DFT results

- bare Ru(0001) slab, surface Ru atom (bonded to 9 Ru, and to O of the adsorbate; level with the adsorbate-free surface's top heavy atom) beside intact adsorbed BuPO3H2, coverage 0.63 × 10¹⁴ cm⁻²: r2SCAN+rVV10 shortest Ru-Ru bond distance 2.60 angstrom, longest Ru–Ru bond length 2.73 angstrom, d(Ru–O_ads) 2.14 angstrom